Calculations on ZrTi2Si2 [I4/mmm] with r2SCAN meta-GGA yield a density ρ of 4.83 g/cm3, a cohesive energy per atom of 5.58 eV atom⁻¹ and a DOS(EF) of 0.62 per eV per atom.